Simulation summary

| Formula | Symmetry | System | Functional | Remark | Surface energy [J/m²] | lab value |
|---|---|---|---|---|---|---|
| (111)-oriented GdPd<sub>3</sub> surface | Pm-3m, no. 221 | 9.4 Å film | DFT-PBEsol | - | 1.51 | - |
| (10-10)-oriented Nb<sub>2</sub>C surface | P-3m1, no. 164 | 10.8 Å film | DFT-PBEsol | doubtful: it includes the strain energy of another functional's geometry | 3.34 | - |
| (11-20)-oriented TlBiS<sub>2</sub> surface | R-3m, no. 166 | 6.2 Å film | DFT-PBE | - | 0.50 | - |
| (110)-oriented cubic GaP surface | - | 5.8 Å film | RPBE | - | 0.67 | surface energy 1.9 J/m² (zinc-blende, (110) face) |
| (10-10)-oriented ScNbInC surface | P6<sub>3</sub>mc, no. 186 | 14.1 Å film | SevenNet-0 (machine-learned potential) | - | 1.66 | - |
| Rb2NiTe2 | Immm | (010) surface, 12.3 Å film | PET-MAD-S 1.6 (machine-learned potential) | - | 0.44 | - |
| (11-20)-oriented InGaPAs surface | R3m, no. 160 | 8.3 Å film | DFT (LDA) | doubtful: it includes the strain energy of another functional's geometry | 0.64 | - |
| (001)-oriented fcc Ir surface | Fm-3m, no. 225 | 3.8 Å film | DFT-PBEsol | - | 3.29 | - |
| (11-20)-oriented Ga<sub>3</sub>B<sub>2</sub>As<sub>4</sub>Sb surface | R3m, no. 160 | 5.8 Å film | MACE-MPA-0+D3(BJ) (machine-learned potential) | - | 0.53 | - |
| (11-20)-oriented WAlN<sub>2</sub> surface | P3m1, no. 156 | 5.9 Å film | MACE-MPA-0 (machine-learned potential) | - | 1.46 | - |
| ZrTiSi4 | Pmmn | (010) surface, 3.6 Å film | DFT (LDA) | - | 1.87 | - |
| (100)-oriented MgSiO<sub>3</sub> surface | C2/m, no. 12 | 15.6 Å film | rigid-ion Morse (force field) | - | 1.23 | - |